| Formula | Symmetry | Case | Method | Result |
|---|---|---|---|---|
| KCdClBr2 | P21/m | - | PBEsol | enthalpy of formation -1.39 eV atom⁻¹ |
| SrPbSn2O6 | R3 | -1.6% uniaxial strain along [0001] | PBEsol | low-frequency dielectric constant 15.2 |